First-principles data

* reaction Ru(CH2CHCHCH2)(PhEt)* → Ru(cyclo[C(CHCH3)CHCHCHCHCH])(CH2CHCHCH2)* + H* on Ru(0001) precovered with 3.8 NH per nm², 1.59 nm² cell, PhEt: ethylbenzene: harmonic transition-state theory on r²SCAN+rVV10//rev-vdW-DF2 (remark: the same calculation in rev-vdW-DF2 missed its lab check on clean surfaces' barriers; may be too fast, as any rise to the separated fragments isn't counted) decadic logarithm of the forward rate coefficient in s⁻¹ at 200 °C 13.0, decadic logarithm of the forward rate coefficient in s⁻¹ at 300 °C 13.1, decadic logarithm of the forward rate coefficient in s⁻¹ at 400 °C 13.1, log10 of the reactive sticking coefficient at 300 °C, neglecting site blocking by the layer 0.0